Formula  Symmetry  Case  Functional  Remark  Result
monoclinic HfO2  P21/c  C on O's site next to Mg on Hf's site, charge +2, on the O site with 3 Hf at 2.04 to 2.14 Å  r²SCAN  such values missed their lab check  defect-induced change in the 1s binding energy of one oxygen atom 1.5 Å from the center of the defect (initial-state model, relative to the perfect crystal) 2.54 eV; defect-induced change in the 1s binding energy of one oxygen atom 1.7 Å from the center of the defect (initial-state model, relative to the perfect crystal) 2.64 eV; defect-induced change in the 1s binding energy of one oxygen atom 2.3 Å from the center of the defect (initial-state model, relative to the perfect crystal) 0.35 eV; defect-induced change in the 1s binding energy of one oxygen atom 2.7 Å from the center of the defect (initial-state model, relative to the perfect crystal) 0.04 eV; defect-induced change in the 1s binding energy of one oxygen atom 3.0 Å from the center of the defect (initial-state model, relative to the perfect crystal) -0.07 eV; defect-induced change in the 1s binding energy of one oxygen atom 3.1 Å from the center of the defect (initial-state model, relative to the perfect crystal) 0.66 eV
slab model of the monoclinic Hf0.5Zr0.5O2 (-111) surface (P21/c, free-standing, 5 cation layers)  -  Hf and Zr on alternating planes, each surface covered with 2 H2O per 44 Å² cell  r²SCAN+rVV10  not checked against measurements  longitudinal surface stress along the 6.73 Å edge of the surface cell (negative if compressive) 1.79 N/m; transverse surface stress (90° to the 6.73 Å cell axis, tensile > 0) 2.14 N/m; magnitude of the surface stress f_xy (x along the 6.73 Å cell edge) 0.65 N/m
dissociative (e,2e) reaction of gas-phase TiF4(CO) leading to neutral TiF3(CO) and the F⁺ ion  -  -  PBE0-D3(BJ)//ωB97X-D3(BJ)  not checked against measurements  thermochemical threshold at 0 K 22.76 eV
gaseous SOF2  -  name: thionyl fluoride  ωB97X-D3(BJ)  -  Hirshfeld charge on S 0.49 e; Hirshfeld charge on O -0.27 e; Hirshfeld atomic charge of each F -0.11 e